Compound	Space group	Functional	Remark	Maximum zone-center phonon frequency (no LO-TO splitting) [cm-1]
Ti2WGe6	C222	PBEsol	without LO-TO splitting	298
TaNbN2	Pmc21	PET-OMAD-S (machine-learned potential)	without LO-TO splitting	618
ordered GaTe0.5Se0.5	P6_3mc	PET-OMat-S+D3(BJ) (machine-learned potential)	without LO-TO splitting	286
Hf4TiC5	C2/m	PET-MAD-S 1.6 (machine-learned potential)	without LO-TO splitting	659
ordered Sc0.5In0.25Al0.25N	R-3m	PBEsol	without LO-TO splitting	673
Nb2AsP	Pmm2	PBEsol	without LO-TO splitting	383
ordered Mg0.8Cd0.2Se	R3m	PBE	without LO-TO splitting	314
ordered InBr0.5I0.5	Amm2	LDA	without LO-TO splitting	103
Ru3Ga4	C2/m	MACE-MPA-0 (machine-learned potential)	without LO-TO splitting	242
Na2CoSnO4	C2/m	PBE	without LO-TO splitting	528
AgCuNiSn	F-43m	PET-OMat-S (machine-learned potential)	without LO-TO splitting	177
ZrSnS4	P2/m	PBE+D3(BJ)	without LO-TO splitting	329
NbMn	Cmmm	PBE	without LO-TO splitting	267
ScInN2	Pmmn	PBE	without LO-TO splitting	550
ordered Sc0.6In0.4N	C2/m	PBEsol	without LO-TO splitting	587
W3S4Se2	Cm	MACE-MPA-0+D3(BJ) (machine-learned potential)	without LO-TO splitting	412